When NaAs (P212121) is calculated with DFT-r2SCAN, the mean net atomic charge of Na from Bader analysis is 0.83 e and the mean net atomic charge of As from Bader analysis is -0.83 e.

When Sn2Ga (C2/m) is calculated with DFT-r2SCAN, the mean net atomic charge of Ga from Bader analysis is -0.06 e and the mean net atomic charge of Sn from Bader analysis is 0.03 e.

When MoNb3Ta (P-1) is calculated with DFT-r2SCAN, the mean net atomic charge of Ta from Bader analysis is 0.01 e, the mean net atomic charge of Nb from Bader analysis is 0.22 e and the mean net atomic charge of Mo from Bader analysis is -0.66 e.

When Mn4MgS6 (P-1) is calculated with DFT-r2SCAN, the mean net atomic charge of Mg from Bader analysis is 1.69 e, the mean net atomic charge of Mn from Bader analysis is 1.31 e and the mean net atomic charge of S from Bader analysis is -1.16 e.

When Pb2VO2F5 (P-1) is calculated with DFT-r2SCAN, the mean net atomic charge of Pb from Bader analysis is 1.63 e, the mean net atomic charge of V from Bader analysis is 2.37 e, the mean net atomic charge of O from Bader analysis is -0.92 e and the mean net atomic charge of F from Bader analysis is -0.76 e.

We ran DFT-r2SCAN on Pd3TaMg2Sb3 (Cc) and found that its mean net atomic charge of Mg from Bader analysis is 1.63 e, its mean net atomic charge of Ta from Bader analysis is 1.45 e, its mean net atomic charge of Pd from Bader analysis is -1.21 e and its mean net atomic charge of Sb from Bader analysis is -0.36 e.

When Mg(VO)4(PO4)4 (P1) is calculated with r2SCAN+U, the mean net atomic charge of Mg from Bader analysis is 1.78 e, the mean net atomic charge of V from Bader analysis is 2.33 e, the mean net atomic charge of P from Bader analysis is 3.89 e and the mean net atomic charge of O from Bader analysis is -1.33 e.

When Au3La2Ge5 (Ibam) is calculated with DFT-r2SCAN, the mean net atomic charge of La from Bader analysis is 1.63 e, the mean net atomic charge of Au from Bader analysis is -0.93 e and the mean net atomic charge of Ge from Bader analysis is -0.09 e.